Computed values

Calculations on the etch step (*N)2SiF2 + HCl(g) → (*N)SiClF2 + *NH (HCl breaking the Si-N back bond; once the site has reacted with 1 HF) on β-Si₃N₄(10-10) with surface group densities of 4.5 nm⁻² for NH₂ and 4.5 nm⁻² for NH (1.32 nm² cell) with transition-state theory on HSE06-D3(BJ)//r2SCAN+rVV10 (remark: r2SCAN+rVV10 missed its lab check on barriers; a higher saddle may lie on the way; the saddle covers only a later part of the step) yield a log10 of the reaction rate per free site in s⁻¹ from the gas phase at 1 Torr and 600 °C of -5.4. With transition-state theory on rev-vdW-DF2//r2SCAN+rVV10, we obtain for the etch step NF3(g) → F (on 2 Zn) + NF2 (on 1 O) (NF3 breaking its N-F bond) on unpassivated surface of amorphous InGaZnO₄ (1.16 nm² cell) (remark: not checked against measurements; one patch of a glass that a learned potential made) a log10 of the reaction rate per free site in s⁻¹ from the gas phase at 1 Torr and 25 °C of 3.6, a log10 of the reaction rate per free site in s⁻¹ from the gas phase at 1 Torr and 250 °C of 2.8, a log10 of the reaction rate per free site in s⁻¹ from the gas phase at 1 Torr and 600 °C of 2.6, a log10 of the rate constant in s⁻¹ for passage from the adsorbed state through the TS at 25 °C of 9.9, a log10 of the rate constant in s⁻¹ for passage from the adsorbed state through the TS at 250 °C of 11.0 and a log10 of the rate constant in s⁻¹ for passage from the adsorbed state through the TS at 600 °C of 11.6. Calculations on the reaction O-SiMe2(OMe)* + O3 → O-SiMe(OMe)(OOOMe)* (oxidant's insertion; following O-H* + SiMe2(OMe)2 → O-SiMe2(OMe)* + MeOH; the grafted Si is bonded to one O of the surface) on hydroxylated α-cristobalite SiO₂(101) with 4.9 single silanols per nm² (1.63 nm² cell) with transition-state theory on r2SCAN+rVV10 (remark: not checked against measurements; a lower path may exist; one determinant describes ozone poorly) yield a log10 of the reaction rate per free site in s⁻¹ from the gas at 1 Torr and 100 °C of -7.5, a log10 of the reaction rate per free site in s⁻¹ from the gas at 1 Torr and 200 °C of -5.5, a log10 of the reaction rate per free site in s⁻¹ from the gas at 1 Torr and 300 °C of -4.1, a log10 of the reaction rate per free site in s⁻¹ from the gas at 1 Torr and 400 °C of -3.1, a common logarithm of the rate constant in s⁻¹ for the adsorbed reactant to cross the barrier at 100 °C of -1.1 and a common logarithm of the rate constant in s⁻¹ for the adsorbed reactant to cross the barrier at 200 °C of 1.6. With transition-state theory on RPBE//r2SCAN+rVV10, we obtain for the etch step (*Ge)(*GeH)2GeH + NF2(g) → (*Ge)(*GeH)2Ge• + NHF2(g) (NF2• taking H) on Ge(110), with one H on each top Ge atom (1.36 nm² cell) (remark: r2SCAN+rVV10 missed its lab check on barriers; semilocal DFT tends to lower or remove radicals' barriers) a log10 of the reaction rate per free site in s⁻¹ from the gas phase at 1 Torr and 25 °C of -2.4, a log10 of the reaction rate per free site in s⁻¹ from the gas phase at 1 Torr and 250 °C of -0.2 and a log10 of the reaction rate per free site in s⁻¹ from the gas phase at 1 Torr and 600 °C of 1.1.